First-principles data

According to transition-state theory on r2SCAN+rVV10 (no better than guessing on published processes), the initial uptake of tricarbonyl(trimethylenemethane)ruthenium after the inhibitor trichloro(propyl)silane (100 Pa; a layer with a one-molecule gap in each cell wherever it stays) on bare TiN(100) versus amorphous SiO2 with 4.1 OH per nm² (precursor at 10 Pa) (remark: this method missed its lab check on sticking probabilities; first steps on ideal surfaces, not a film's selectivity; one patch of a glass that a learned potential made; the limits are for a further step that takes 1 s or no time; the reference surface relaxed to a lower form; the slab has a lower form; this approach missed its lab check on selectivity; uptake on TiN(100) is rough) has a lower bound on log₁₀(r_TiN(100)/r_SiO2) at 250 °C of -2.4, a lower bound on log₁₀(r_TiN(100)/r_SiO2) at 350 °C of -3.9, an upper limit of log10 of the uptake rate on TiN(100) over that on SiO2 at 250 °C of 5.2 and an upper limit of log10 of the uptake rate on TiN(100) over that on SiO2 at 350 °C of 6.3.